Calculated properties

amorphous InGaZnO4, In atom (bonded to 6 O; 3.10 Å from the defect) at interstitial H (charge +1; as a hydroxyl; nearest metals Ga at 2.4 Å, Zn at 2.5 Å, In at 2.7 Å, Ga at 2.8 Å and In at 3.1 Å) | HSE06 on r2SCAN geometries (remark: such values missed their lab check, which had only other elements; a learned potential made the glass) | quadrupole coupling C_Q of ¹¹⁵In: -252 MHz